Computed values

Ti3Nb2Al3 (P63/mcm), +1.5% biaxial (10-10) strain at constant perpendicular cell length / PET-MAD-S 1.6 (machine-learned potential) / energy relative to the unstrained cell 6.074 meV/atom / mean in-plane stress, positive in tension 3.698 GPa
ordered ScTa0.5Nb0.5O4 (P2), strained +4.5% in shear between [010] and [100] / PET-OMat-S (machine-learned potential) / energy relative to the unstrained cell 4.569 meV/atom / shear stress 2.745 GPa
β-quartz SiO2, (0001) plane strained biaxially by +2% / PBE / energy relative to the unstrained cell 4.887 meV/atom / mean in-plane stress, positive in tension 2.909 GPa
ordered Na0.5Li0.5AsSe2 (Cm), uniaxial strain ∥ [010]: -1% / PBEsol / energy relative to the unstrained cell 0.762 meV/atom / uniaxial stress, positive in tension -1.019 GPa
MnFe2Si (R-3m), +1.5% biaxial strain in the (11-20) plane, other dimensions held / MACE-MPA-0 (machine-learned potential) / energy relative to the unstrained cell 6.683 meV/atom / mean in-plane stress, positive in tension 6.331 GPa
InAl2N3 (Cmc21), +0.75% uniaxial strain along [001] / PBEsol / energy relative to the unstrained cell 0.450 meV/atom / uniaxial stress, positive in tension 1.748 GPa
Ti2Nb2MoN5 (Cm), +3.6% biaxial (001) strain at constant perpendicular cell length / PET-OMAD-S (machine-learned potential) / energy relative to the unstrained cell 48.01 meV/atom / mean in-plane stress, positive in tension 18.62 GPa
RbKTiCl6 (F-43m), -0.5% uniaxial strain along [001] / PBEsol / energy relative to the unstrained cell 0.063 meV/atom / uniaxial stress, positive in tension -0.073 GPa
Cs2AgSbBr6 double perovskite, (001) plane strained biaxially by -1% / PBEsol / energy relative to the unstrained cell 1.239 meV/atom / mean in-plane stress, positive in tension -0.567 GPa
TaNiAl2 (I-4m2), uniaxial strain ∥ [110]: +2% / EAM (force field) (remark: doubtful: it relaxed to a cell whose proportions differ from the given one's by over 8%) / energy relative to the unstrained cell 1.238 meV/atom / uniaxial stress, positive in tension 1.266 GPa
LaPt5 (P6/mmm), (0001) plane strained biaxially by +1.5% / PBEsol / energy relative to the unstrained cell 8.538 meV/atom / mean in-plane stress, positive in tension 4.927 GPa
Ba2TiSnO6 (P4/mmm), (100) plane strained biaxially by +0.8% / rigid-ion Morse (force field) / energy relative to the unstrained cell 1.372 meV/atom / mean in-plane stress, positive in tension 2.015 GPa
ordered AlP0.75As0.25 (Amm2), +2% biaxial (001) strain at constant perpendicular cell length / PET-MAD-S 1.6 (machine-learned potential) / energy relative to the unstrained cell 8.713 meV/atom / mean in-plane stress, positive in tension 3.183 GPa
Sc5InN6 (C2/m), +1% biaxial (100) strain at constant perpendicular cell length / PET-OMat-S (machine-learned potential) / energy relative to the unstrained cell 3.309 meV/atom / mean in-plane stress, positive in tension 4.425 GPa
Cd2AsBr (P3m1), -0.5% biaxial strain in the (0001) plane / PBEsol / energy relative to the unstrained cell 0.567 meV/atom / mean in-plane stress, positive in tension -0.464 GPa
TaSi3C4 (P3m1), uniaxial strain ∥ [11-20]: +3% / PET-MAD-S 1.6 (machine-learned potential) / energy relative to the unstrained cell 11.58 meV/atom / uniaxial stress, positive in tension 10.83 GPa
LiAlH4 (P-43m), (110) plane strained biaxially by +1.5% / PBEsol / energy relative to the unstrained cell 0.385 meV/atom / mean in-plane stress, positive in tension 0.546 GPa
Hf2ZrTiO8 (C222), +1.2% biaxial strain in the (001) plane / r2SCAN+D3(BJ) / energy relative to the unstrained cell 2.326 meV/atom / mean in-plane stress, positive in tension 2.317 GPa
Ba2ZrPbO6 (P4/mmm), uniaxial strain ∥ [001]: -1% / SevenNet-0 (machine-learned potential) / energy relative to the unstrained cell 1.061 meV/atom / uniaxial stress, positive in tension -2.170 GPa
CaMnFeP2 (I-4m2), (001) plane strained biaxially by -2% / PET-OMat-S (machine-learned potential) / energy relative to the unstrained cell 10.24 meV/atom / mean in-plane stress, positive in tension -5.355 GPa
Pb3SnSeTe3 (P4/mmm), uniaxial strain ∥ [110]: -0.5% / PBEsol / energy relative to the unstrained cell 0.390 meV/atom / uniaxial stress, positive in tension -0.691 GPa
BaZn2Sn2 (P4/nmm), (001) plane strained biaxially by -1% / PBEsol / energy relative to the unstrained cell 0.786 meV/atom / mean in-plane stress, positive in tension -0.365 GPa
Pb4SnSe5 (I4/mmm), strained +2.25% in shear between [100] and [001] / GFN1-xTB (tight binding) / energy relative to the unstrained cell 0.609 meV/atom / shear stress 0.329 GPa
SiCO4 (P21), +2.4% biaxial strain in the (010) plane / LDA / energy relative to the unstrained cell 6.654 meV/atom / mean in-plane stress, positive in tension 4.377 GPa
ordered Si0.5Ge0.25Sn0.25 (Pmm2), (001) plane strained biaxially by -1.6% / GFN1-xTB (tight binding) / energy relative to the unstrained cell 3.476 meV/atom / mean in-plane stress, positive in tension -1.507 GPa
ordered In0.5GaAl0.5O3 (Cm), uniaxial strain ∥ [100]: -3% / PBE / energy relative to the unstrained cell 4.497 meV/atom / uniaxial stress, positive in tension -3.904 GPa
Li6SbBi (R-3m), (0001) plane strained biaxially by +0.5% / PET-OMAD-S+D3(BJ) (machine-learned potential) / energy relative to the unstrained cell 0.280 meV/atom / mean in-plane stress, positive in tension 0.513 GPa
cubic perovskite KMgF3, (110) plane strained biaxially by -1% / PBE / energy relative to the unstrained cell 1.556 meV/atom / mean in-plane stress, positive in tension -1.480 GPa
Li2SnF6 (P-31m), -0.5% uniaxial strain along [11-20] / PW91 / energy relative to the unstrained cell 0.060 meV/atom / uniaxial stress, positive in tension -0.330 GPa
ordered BeZnS0.5Te1.5 (Cm), (001) plane strained biaxially by +1% / PBEsol / energy relative to the unstrained cell 1.401 meV/atom / mean in-plane stress, positive in tension 1.040 GPa
P-AuBr, (001) plane strained biaxially by +1.6% / SevenNet-0+D3(BJ) (machine-learned potential) / energy relative to the unstrained cell 1.344 meV/atom / mean in-plane stress, positive in tension 0.458 GPa
gamma-Fe2SiO4, (001) plane strained biaxially by +3% / PBE (remark: doubtful) / energy relative to the unstrained cell 14.60 meV/atom